DFT results

Crystal  Symmetry  System  Functional  Remark  Interaction energy of the pair (negative for attraction) [eV]
triclinic Mg₅SbZn₃S₉  No. 1  dopant pair: middle  PBEsol  doubtful: the cell, or its vacuum, may be too small for this result  -0.302
YSc6InSiN7  P1  far pair  HSE06  doubtful: it includes the strain energy of another functional's geometry  -1.967
trigonal Zr₇TaAu₂C₄As₂  No. 156  dopant pair: middle  HSE06  doubtful: it includes the strain energy of another functional's geometry  -0.003
ScTa5Nb10C8  Pm  close pair  HSE06  doubtful: it includes the strain energy of another functional's geometry  0.203
triclinic As₁₄Au₂Te₁₉  No. 1  dopant pair: middle  LDA  doubtful: it includes the strain energy of another functional's geometry  -0.367
monoclinic Mn₆Cu₅AuGa₆  No. 12  dopants close together  HSEsol  doubtful: it includes the strain energy of another functional's geometry  -0.054
triclinic Ga₉Al₆P₃As₁₀Te₂  No. 1  far configuration  SevenNet-0+D3(BJ) (machine-learned potential)  -  0.059
monoclinic Ga₂Al₁₀SiAs₅Sb₆  No. 8  dopants close together  PET-OMat-S (machine-learned potential)  doubtful: the cells may differ in a second way, such as a distortion that only some of them made, so their differences needn't come from the stated change  0.173
Co5IrPd6  Cm  far pair  r2SCAN+rVV10  doubtful: it includes the strain energy of another functional's geometry  0.221
monoclinic Ge₂MgSb₇Te₁₄  No. 6  dopants close together  HSE06  doubtful: it includes the strain energy of another functional's geometry  0.309
triclinic Zn₄NiP₇  No. 1  dopants close together  SG4  doubtful: it includes the strain energy of another functional's geometry  -2.211
Cu4Al7NiO16  P2/m  far pair  optPBE-vdW  doubtful: it includes the strain energy of another functional's geometry  -0.095
monoclinic Cu₅Si₁₀Ge₂P₁₃  No. 8  far configuration  r2SCAN  -  -0.327
monoclinic InGa₅AlSb₇  No. 8  dopants close together  mBEEF  doubtful: it includes the strain energy of another functional's geometry  -0.026
monoclinic Ga₆Al₉As₂P₁₀Sb₃  No. 5  dopants close together  PBEsol  doubtful: the reference from which the result counts may be unsound  0.050
Ga2Al4P5Se  Cm  close pair  r2SCAN+rVV10  -  0.164